Relaxed structures from a DFT study of these cases:
- the Cu-S pair (Cu on Mo's site and S on Mo's site) in Mo (Im-3m); 108-site supercell
- Cu on Mo's site in Mo (Im-3m); 108-site supercell
- S on Mo's site in Mo (Im-3m); 108-site supercell

They can include metastable forms, forms that only their symmetry keeps from distorting, and reference structures, such as a clean host or a free molecule. Many lattices were held, and may come from another functional. Learned potentials proposed many of the starting structures, and made any amorphous part.

A supercell with Cu in place of Mo and S in place of Mo (1 Cu, 106 Mo and 1 S atoms), relaxed in r2SCAN:
108
Lattice="0 -9.4647 -9.4647 9.4647 -9.4647 0 -9.4647 -9.4647 0" pbc="T T T"
Mo -6.312 -18.927 -9.463
Mo -3.148 -18.887 -9.461
Mo -0.008 -18.943 -9.462
Mo 3.155 -18.929 -9.461
Mo 0.005 -15.779 -9.464
Mo 3.168 -15.766 -9.462
Mo 3.112 -12.626 -9.461
Cu -1.589 -23.65 -7.895
Mo 1.54 -23.665 -7.884
Mo -1.6 -20.568 -7.905
Mo -4.728 -20.512 -7.906
Mo 1.575 -20.507 -7.887
Mo 4.73 -20.505 -7.887
Mo -7.888 -17.351 -7.888
Mo -4.738 -17.35 -7.885
Mo -1.574 -17.36 -7.884
Mo 1.579 -17.353 -7.892
Mo 4.732 -17.35 -7.887
Mo 7.89 -17.315 -7.884
Mo -4.741 -14.197 -7.887
Mo -1.576 -14.199 -7.887
Mo 1.585 -14.2 -7.884
Mo 4.793 -14.174 -7.905
Mo -1.577 -11.033 -7.887
Mo 1.576 -11.037 -7.885
Mo -0.005 -22.08 -6.315
Mo -6.308 -18.931 -6.312
Mo -3.153 -18.941 -6.317
Mo -0.01 -18.944 -6.32
Mo 3.148 -18.922 -6.31
Mo -6.312 -15.78 -6.303
Mo -3.154 -15.779 -6.307
Mo 0.012 -15.786 -6.298
Mo 3.17 -15.764 -6.32
Mo 6.305 -15.77 -6.315
Mo -6.309 -12.619 -6.31
Mo -3.154 -12.621 -6.303
Mo 0.004 -12.621 -6.307
Mo 3.166 -12.622 -6.317
Mo 6.315 -12.625 -6.257
Mo -3.156 -9.465 -6.31
Mo 0.005 -9.463 -6.303
Mo 0.009 -6.318 -6.301
Mo 7.892 -14.201 -4.768
Mo -1.577 -20.506 -4.731
Mo 1.574 -20.508 -4.736
Mo -4.733 -17.353 -4.729
Mo -1.581 -17.353 -4.732
Mo 1.58 -17.355 -4.731
Mo 4.734 -17.348 -4.736
Mo -7.885 -14.196 -4.731
Mo -4.736 -14.199 -4.734
Mo -1.574 -14.2 -4.729
Mo 1.578 -14.193 -4.732
Mo 4.732 -14.197 -4.731
Mo -4.742 -11.033 -4.731
Mo -1.576 -11.039 -4.734
Mo 1.578 -11.041 -4.729
Mo 4.729 -11.039 -4.735
Mo -1.578 -7.889 -4.731
Mo 1.57 -7.88 -4.739
Mo -3.153 -18.929 -3.155
Mo 0 -18.922 -3.162
Mo 3.151 -18.925 -3.159
Mo 3.148 -15.774 -3.162
Mo -6.309 -12.622 -3.155
Mo -3.145 -12.629 -3.194
Mo 3.155 -12.621 -3.155
Mo 6.308 -12.618 -3.16
Mo -3.153 -9.466 -3.155
Mo 3.148 -9.457 -3.16
Mo -3.155 -6.311 -3.154
Mo 0.008 -6.318 -3.156
Mo 0.001 -3.155 -3.154
Mo -6.302 -15.767 -3.148
Mo -3.152 -15.767 -3.144
Mo -0.012 -15.763 -3.139
Mo -0.007 -12.623 -3.144
Mo -0.007 -9.473 -3.148
Mo -1.578 -17.356 -1.578
Mo 1.573 -17.348 -1.577
Mo -4.72 -14.171 -1.567
Mo 1.581 -14.197 -1.578
Mo 4.732 -14.197 -1.579
Mo -1.603 -11.055 -1.567
Mo -7.888 -11.033 -1.587
Mo -4.728 -11.047 -1.571
Mo 1.574 -11.041 -1.578
Mo 4.727 -11.037 -1.583
Mo 7.887 -11.042 -1.579
Mo -4.742 -7.887 -1.587
Mo -1.575 -7.886 -1.582
Mo 1.58 -7.89 -1.578
Mo 4.731 -7.883 -1.578
Mo -1.576 -4.734 -1.587
Mo 1.576 -4.735 -1.582
Mo -1.586 -14.188 -1.531
S -3.325 -12.45 -0.083
Mo -0.004 -15.77 -0.005
Mo 0.044 -12.627 -0.001
Mo 3.149 -12.618 -0.001
Mo 6.308 -9.459 -0.001
Mo 6.317 -6.353 -0.001
Mo -6.309 -6.309 0
Mo -3.154 -6.317 0.001
Mo -3.155 -3.155 0
Mo 0.007 -3.156 0.001
Mo -0.001 -0.001 0

A supercell with Cu in place of Mo and S in place of Mo (1 Cu, 106 Mo and 1 S atoms), relaxed in r2SCAN:
108
Lattice="0 -9.4647 -9.4647 9.4647 -9.4647 0 -9.4647 -9.4647 0" pbc="T T T"
Mo 0.001 -28.382 -9.458
Mo 3.143 -25.24 -9.458
Mo -6.298 -22.083 -9.458
Mo 3.143 -22.083 -9.458
Mo 6.307 -22.081 -9.462
Mo -6.31 -18.929 -9.462
Mo -3.156 -18.941 -9.458
Mo 0.001 -18.941 -9.458
Mo 3.155 -18.929 -9.462
Mo 6.309 -18.918 -9.458
Mo -3.158 -15.778 -9.462
Mo 0.003 -15.778 -9.462
Mo 3.167 -15.775 -9.458
Mo 0.003 -12.616 -9.462
Mo 1.517 -23.662 -7.893
Mo -1.577 -20.568 -7.893
Mo -4.726 -20.513 -7.887
Mo 1.572 -20.513 -7.887
Mo 4.726 -20.501 -7.878
Mo -4.738 -17.358 -7.878
Mo -1.577 -17.37 -7.889
Mo 1.583 -17.358 -7.878
Mo -7.893 -17.346 -7.887
Mo 4.738 -17.346 -7.887
Mo 7.887 -17.291 -7.893
Mo -4.751 -14.197 -7.889
Mo -1.577 -14.197 -7.877
Mo 1.596 -14.197 -7.889
Mo 4.793 -14.197 -7.893
Mo -1.577 -11.024 -7.889
Mo 1.583 -11.036 -7.878
Cu -1.577 -23.662 -7.72
Mo 0.019 -22.065 -6.295
Mo -6.31 -18.929 -6.315
Mo -3.151 -18.926 -6.308
Mo -0.004 -18.926 -6.308
Mo 3.155 -18.929 -6.315
Mo -6.306 -15.771 -6.308
Mo -3.156 -15.776 -6.31
Mo 0.001 -15.776 -6.31
Mo 3.151 -15.771 -6.308
Mo 6.291 -15.793 -6.295
Mo -6.306 -12.623 -6.308
Mo -3.156 -12.619 -6.31
Mo 0.001 -12.619 -6.31
Mo 3.151 -12.623 -6.308
Mo 6.291 -12.601 -6.295
Mo -3.151 -9.468 -6.308
Mo -0.004 -9.468 -6.308
Mo 0.019 -6.329 -6.295
Mo 7.887 -14.197 -4.772
Mo -1.577 -20.507 -4.733
Mo 1.586 -20.498 -4.731
Mo 4.724 -17.361 -4.731
Mo -4.725 -17.344 -4.72
Mo -1.577 -17.345 -4.73
Mo 1.57 -17.344 -4.72
Mo -7.887 -14.197 -4.733
Mo -4.725 -14.197 -4.73
Mo -1.577 -14.197 -4.747
Mo 1.571 -14.197 -4.73
Mo 4.732 -14.197 -4.733
Mo -4.725 -11.05 -4.72
Mo -1.577 -11.049 -4.73
Mo 1.57 -11.05 -4.72
Mo 4.724 -11.033 -4.731
Mo -1.577 -7.887 -4.733
Mo 1.586 -7.896 -4.731
Mo 0.001 -18.936 -3.155
Mo 3.162 -15.775 -3.155
Mo -6.317 -12.619 -3.155
Mo 3.162 -12.619 -3.155
Mo 6.311 -12.621 -3.151
Mo -6.31 -9.465 -3.152
Mo -3.156 -9.458 -3.155
Mo 0.001 -9.458 -3.155
Mo 3.155 -9.465 -3.152
Mo 6.309 -9.472 -3.155
Mo -3.154 -6.309 -3.151
Mo -0.001 -6.309 -3.151
Mo 3.148 -6.311 -3.155
Mo -0.001 -3.156 -3.151
Mo -3.157 -15.776 -3.146
Mo 0.002 -15.776 -3.146
Mo -3.157 -12.618 -3.146
Mo 0.002 -12.618 -3.146
Mo -1.577 -17.376 -1.6
Mo 1.572 -17.347 -1.57
Mo -4.756 -14.197 -1.6
Mo 1.602 -14.197 -1.6
Mo 4.723 -14.197 -1.575
Mo -7.884 -11.038 -1.575
Mo -4.727 -11.047 -1.57
Mo -1.577 -11.018 -1.6
Mo 1.572 -11.047 -1.57
Mo 4.729 -11.038 -1.575
Mo 7.887 -11.032 -1.575
Mo -4.736 -7.891 -1.575
Mo -1.577 -7.897 -1.575
Mo 1.581 -7.891 -1.575
Mo 4.737 -7.882 -1.57
Mo -1.577 -4.732 -1.586
Mo 1.587 -4.732 -1.575
S -1.577 -14.197 -1.318
Mo -3.128 -15.747 -0.039
Mo -0.027 -15.747 -0.039
Mo -3.128 -12.647 -0.039
Mo -0.027 -12.647 -0.039

A supercell with Cu in place of Mo and S in place of Mo (1 Cu, 106 Mo and 1 S atoms), relaxed in r2SCAN:
108
Lattice="0 -9.4647 -9.4647 9.4647 -9.4647 0 -9.4647 -9.4647 0" pbc="T T T"
Mo -6.301 -22.07 -9.457
Mo -6.305 -18.934 -9.45
Mo -3.169 -18.938 -9.457
Mo 3.153 -18.928 -9.462
Mo 0.001 -15.776 -9.461
Mo 1.53 -23.661 -7.887
Cu -1.592 -23.648 -7.887
Mo -1.566 -20.571 -7.887
Mo 1.566 -20.506 -7.887
Mo 4.732 -20.507 -7.887
S -4.837 -20.402 -7.887
Mo -7.884 -17.356 -7.887
Mo -1.585 -17.375 -7.887
Mo -4.725 -17.318 -7.887
Mo 1.575 -17.349 -7.887
Mo 4.731 -17.34 -7.887
Mo 7.887 -17.304 -7.887
Mo -4.744 -14.203 -7.887
Mo -1.576 -14.199 -7.887
Mo 1.6 -14.19 -7.887
Mo 4.796 -14.208 -7.887
Mo -1.572 -11.03 -7.887
Mo 1.544 -11.049 -7.887
Mo 0.013 -22.078 -6.3
Mo -6.305 -18.934 -6.324
Mo -3.169 -18.938 -6.317
Mo -0.006 -18.93 -6.308
Mo 3.153 -18.928 -6.312
Mo -6.314 -15.774 -6.307
Mo -3.152 -15.772 -6.306
Mo 0.001 -15.776 -6.313
Mo 3.156 -15.769 -6.308
Mo 6.304 -15.787 -6.3
Mo -6.309 -12.619 -6.309
Mo -3.155 -12.619 -6.311
Mo -0.002 -12.622 -6.306
Mo 3.163 -12.605 -6.317
Mo 6.3 -12.61 -6.289
Mo -3.155 -9.465 -6.309
Mo 0 -9.46 -6.307
Mo 0.008 -6.318 -6.304
Mo 7.879 -14.189 -4.794
Mo -1.583 -20.509 -4.738
Mo 1.576 -20.506 -4.732
Mo -4.735 -17.359 -4.735
Mo -1.584 -17.361 -4.74
Mo 4.732 -17.35 -4.732
Mo 1.573 -17.348 -4.725
Mo -7.893 -14.203 -4.725
Mo -4.732 -14.198 -4.732
Mo -1.568 -14.206 -4.712
Mo 1.587 -14.191 -4.74
Mo 4.735 -14.192 -4.738
Mo -4.737 -11.038 -4.724
Mo -1.577 -11.042 -4.732
Mo 1.585 -11.04 -4.735
Mo 4.739 -11.049 -4.705
Mo -1.572 -7.882 -4.725
Mo 1.579 -7.889 -4.736
Mo 0 -22.083 -3.157
Mo -3.15 -18.927 -3.154
Mo -0.004 -18.933 -3.157
Mo 3.152 -18.926 -3.151
Mo -6.306 -15.77 -3.153
Mo -3.156 -15.775 -3.153
Mo 0 -15.774 -3.155
Mo 3.158 -15.77 -3.157
Mo 6.308 -15.775 -3.157
Mo -6.312 -12.625 -3.156
Mo -3.152 -12.622 -3.159
Mo 0 -12.618 -3.153
Mo 3.153 -12.625 -3.154
Mo 6.313 -12.622 -3.151
Mo -3.15 -9.462 -3.156
Mo -0.004 -9.468 -3.153
Mo 3.152 -9.461 -3.159
Mo 0 -6.309 -3.154
Mo 1.579 -17.354 -1.574
Mo -1.572 -17.346 -1.585
Mo -4.73 -14.192 -1.571
Mo 1.572 -14.203 -1.585
Mo 4.732 -14.198 -1.578
Mo -7.88 -11.04 -1.575
Mo -4.725 -11.049 -1.605
Mo -1.583 -11.045 -1.571
Mo 1.576 -11.041 -1.578
Mo 4.728 -11.038 -1.585
Mo 7.888 -11.042 -1.578
Mo -4.735 -7.895 -1.575
Mo -1.584 -7.897 -1.569
Mo 1.573 -7.883 -1.585
Mo 4.732 -7.886 -1.578
Mo -1.568 -4.742 -1.598
Mo 1.587 -4.726 -1.569
Mo -1.585 -14.189 -1.516
Mo 0 -18.925 -0.003
Mo 0.008 -15.783 -0.005
Mo 3.15 -15.774 -0.003
Mo -3.164 -12.61 -0.021
Mo 0.013 -12.614 -0.01
Mo 3.155 -12.619 0
Mo -0.006 -9.466 -0.002
Mo 6.309 -9.465 0
Mo -3.152 -6.307 -0.004
Mo 3.156 -6.304 -0.002
Mo 6.304 -6.322 -0.01
Mo -3.155 -3.155 0.001
Mo -0.002 -3.158 -0.004

A supercell with Cu in place of Mo and S in place of Mo (1 Cu, 106 Mo and 1 S atoms), relaxed in r2SCAN:
108
Lattice="0 -9.4647 -9.4647 9.4647 -9.4647 0 -9.4647 -9.4647 0" pbc="T T T"
Mo -6.309 -18.93 -9.464
Mo 3.155 -18.929 -9.461
Mo -6.308 -15.773 -9.461
Mo -3.153 -15.782 -9.463
Mo 0.002 -15.777 -9.461
Mo 0.007 -12.622 -9.463
Mo -0.001 -9.466 -9.461
S -2.873 -22.366 -9.183
Mo 1.537 -23.666 -7.883
Mo -1.595 -20.57 -7.905
Mo -4.744 -20.495 -7.886
Mo 1.573 -20.502 -7.882
Mo 4.729 -20.504 -7.891
Mo -7.882 -17.357 -7.891
Mo -1.574 -17.369 -7.883
Mo 1.577 -17.351 -7.893
Mo -4.732 -17.345 -7.888
Mo 4.727 -17.347 -7.882
Mo 7.892 -17.311 -7.883
Mo -4.743 -14.195 -7.89
Mo -1.575 -14.2 -7.884
Mo 1.594 -14.201 -7.883
Mo 4.796 -14.179 -7.905
Mo -1.58 -11.031 -7.89
Mo 1.57 -11.043 -7.888
Cu -1.511 -23.728 -7.821
Mo 0.014 -22.068 -6.296
Mo -6.296 -18.943 -6.328
Mo -3.154 -18.934 -6.32
Mo -0.002 -18.926 -6.312
Mo 3.153 -18.928 -6.307
Mo -6.308 -15.786 -6.299
Mo -3.151 -15.777 -6.308
Mo 0.007 -15.781 -6.303
Mo 3.152 -15.773 -6.312
Mo 6.294 -15.788 -6.296
Mo -6.308 -12.623 -6.311
Mo -3.153 -12.622 -6.302
Mo 0.002 -12.624 -6.308
Mo 3.16 -12.62 -6.32
Mo 6.304 -12.614 -6.279
Mo -3.151 -9.466 -6.311
Mo 0.011 -9.466 -6.299
Mo 0.017 -6.327 -6.293
Mo 7.892 -14.201 -4.773
Mo -1.572 -20.502 -4.737
Mo 1.579 -20.506 -4.731
Mo -4.732 -17.354 -4.73
Mo -1.583 -17.351 -4.733
Mo 1.579 -17.354 -4.731
Mo 4.732 -17.353 -4.731
Mo -7.882 -14.193 -4.727
Mo -4.732 -14.197 -4.739
Mo -1.574 -14.201 -4.716
Mo 1.577 -14.191 -4.733
Mo 4.727 -14.203 -4.737
Mo -4.737 -11.037 -4.743
Mo -1.578 -11.043 -4.739
Mo 1.58 -11.042 -4.73
Mo 4.736 -11.046 -4.729
Mo -1.581 -7.892 -4.727
Mo 1.575 -7.885 -4.735
Mo -3.152 -18.929 -3.155
Mo 0.003 -18.928 -3.157
Mo -0.002 -15.773 -3.158
Mo 3.153 -15.777 -3.157
Mo -6.309 -12.621 -3.154
Mo -3.171 -12.604 -3.163
Mo 3.155 -12.623 -3.155
Mo 6.31 -12.62 -3.165
Mo -3.154 -9.466 -3.154
Mo 3.145 -9.454 -3.165
Mo -3.151 -6.309 -3.153
Mo 0.011 -6.321 -3.153
Mo -0.001 -3.159 -3.153
Mo -6.296 -15.757 -3.141
Mo -3.154 -15.764 -3.15
Mo -0.01 -12.62 -3.15
Mo -6.295 -9.479 -3.141
Mo -0.018 -9.478 -3.141
Mo 1.579 -17.353 -1.578
Mo -1.572 -17.347 -1.582
Mo -4.744 -14.198 -1.59
Mo 1.573 -14.203 -1.582
Mo 4.729 -14.193 -1.58
Mo -7.898 -11.037 -1.583
Mo -4.735 -11.039 -1.581
Mo -1.577 -11.03 -1.59
Mo 1.58 -11.046 -1.574
Mo 4.729 -11.039 -1.581
Mo 7.883 -11.039 -1.58
Mo -4.737 -7.877 -1.583
Mo -1.578 -7.88 -1.577
Mo 1.58 -7.889 -1.578
Mo 4.736 -7.89 -1.574
Mo -1.58 -4.73 -1.589
Mo 1.57 -4.732 -1.577
Mo -1.595 -14.179 -1.514
Mo 0.014 -15.788 -0.016
Mo -6.318 -12.604 -0.016
Mo 0.03 -12.614 -0.006
Mo 3.145 -12.62 0.001
Mo -3.171 -9.456 -0.016
Mo -0.01 -9.47 0.001
Mo 6.31 -9.455 0.001
Mo 3.16 -6.299 0.001
Mo 6.304 -6.34 -0.006
Mo -3.155 -3.155 0
